Computed values

According to DFT (r2SCAN), IrAl3 (P6_3/mmc, #194) (Na3As-type structure, in tension along [2-1-10], other stresses relaxed) (remark: past the first instability in r2SCAN) has a transverse strain ε_[0001] under an applied tensile strain of 5% of -0.3 %, a transverse strain ε_[0001] under an applied tensile strain of 7.5% of -0.4 %, a transverse strain ε_[0001] under an applied tensile strain of 10% of -0.5 %, a transverse strain ε_[0001] under an applied tensile strain of 12.5% of -0.7 %, a transverse strain ε_[0001] under an applied tensile strain of 15% of -0.8 % and a transverse strain ε_[0001] under an applied tensile strain of 17.5% of -1.1 %.
According to DFT (r2SCAN), SiC (silicon carbide) (F-43m, #216) (under a constant hydrostatic pressure of 4 GPa, in tension along [100], other stresses relaxed, stress and strain counted from the hydrostatic state) has a strain perpendicular to both the pulling direction and [010] at 15% axial extension of -2.4 %, a strain perpendicular to both the pulling direction and [010] at 17.5% axial extension of -2.5 %, a strain perpendicular to both the pulling direction and [010] at 20% axial extension of -2.6 %, a strain perpendicular to both the pulling direction and [010] at 22.5% axial extension of -2.6 %, a strain perpendicular to both the pulling direction and [010] at 25% axial extension of -2.5 % and a strain perpendicular to both the pulling direction and [010] at 27.5% axial extension of -2.4 %.